{"formula": "Nb3AsP2", "sg": "Fdd2", "case": "(010) surface, 3.6 Å film", "xc": "HSE", "theoretical band-gap energy [eV]": 0.00}
{"formula": "CsK₃Cu₂P₂", "sg": "#6", "case": "point defect V(K)× (next to 2 Cs, 4 Cu, 5 K and 4 P), 32-atom host supercell, chemical potentials taken from the elemental phases", "xc": "r²SCAN", "ΔEf [eV]": 0.83}
{"formula": "TaMn(110)", "sg": "#221", "case": "12.8-Å-thick slab", "xc": "HISS", "remark": "doubtful", "WF [eV]": 4.92}
{"formula": "K₂NaFeO₃", "sg": "#67", "case": "point defect As(O) (next to 1 Fe), 1 in every 12 substituted", "xc": "GGA-PBEsol", "substitution energy [eV]": 4.04}
{"formula": "Na₂ScSbS₄", "sg": "#10", "xc": "r²SCAN", "bulk elastic modulus [GPa]": 52}
{"formula": "Hf₃S₄Se₂", "sg": "#157", "case": "freestanding sheet, 4-layer-thick film", "xc": "rev-vdW-DF2", "remark": "doubtful", "VBM depth below vacuum [eV]": 6.33}
{"formula": "BaNCOI", "sg": "#62", "case": "point defect P(C), 1 in every 8 substituted", "xc": "HSE", "theoretical maximum bandgap in the neighbourhood of the Fermi energy [eV]": 1.921, "theoretical energy of the lowest unoccupied state relative to the highest occupied state [eV]": 1.603, "cell spin magnetic moment [Bohr magnetons]": 1, "largest atomic spin magnetic moment [Bohr magnetons]": 0.212}
{"formula": "cubic Cs2NaAlF6", "sg": "Fm-3m", "case": "(110) surface, 9.1 Å film", "xc": "r²SCAN", "VBM depth below vacuum [eV]": 7.48}
{"formula": "Ga₅Al₂Sb₇", "sg": "#8", "xc": "HSE", "theoretical maximum bandgap in the neighbourhood of the Fermi energy [eV]": 0.957, "theoretical energy of the lowest unoccupied state relative to the highest occupied state [eV]": 0.957}
{"formula": "Ti5MnIr6", "sg": "P2/m", "case": "(001) surface, 13.2 Å film", "xc": "GGA-PBEsol", "remark": "not the ground state", "density of states N(E) averaged over approximately EF ± 0.2 eV [states/eV per atom]": 0.679, "spin polarization around the Fermi energy [%]": -16.22, "largest atomic spin magnetic moment [Bohr magnetons]": 3.145}
{"formula": "PtTa₂S₆", "sg": "#12", "case": "point defect As(S) (site 1 of 3), 1 in every 18 substituted", "xc": "rVV10", "density of states N(E) averaged over approximately EF ± 0.4 eV [states/eV per atom]": 0.175}
{"formula": "Mn2Fe5Co", "sg": "I4mm", "case": "(100) surface, 3.9 Å film", "xc": "HSE", "density of states N(E) averaged over approximately EF ± 0.2 eV [states/eV per atom]": 0.268, "spin polarization around the Fermi energy [%]": -8.65, "largest atomic spin magnetic moment [Bohr magnetons]": 4.082}
{"formula": "Hf2RhZn", "sg": "P4/mmm", "xc": "GGA-PBEsol", "density of states N(E) averaged over approximately EF ± 0.2 eV [states/eV per atom]": 0.577, "average Fermi velocity [10⁵ m/s]": 4.339, "Hill shear modulus [GPa]": 48.06, "E_VRH [GPa]": 130.6, "c11 [GPa]": 204.8, "c12 [GPa]": 145.7}
{"formula": "HfTiSi₂O₈", "sg": "#21", "case": "point defect V(Hf)×, supercell of 48 atoms", "xc": "LDA", "cell spin magnetic moment [Bohr magnetons]": 4, "largest atomic spin magnetic moment [Bohr magnetons]": 0.709}
{"formula": "La2PuB6C3", "sg": "R-3m", "xc": "HSE", "remark": "not the ground state", "density of states N(E) averaged over approximately EF ± 0.4 eV [states/eV per atom]": 0.191, "spin polarization around the Fermi energy [%]": -1.42, "largest atomic spin magnetic moment [Bohr magnetons]": 4.663}
{"formula": "Ca5Au2Sn", "sg": "Fmmm", "xc": "r²SCAN", "lattice parameter a [angstrom]": 11.25, "b lattice parameter [angstrom]": 11.25, "unit cell dimension c [angstrom]": 14.75}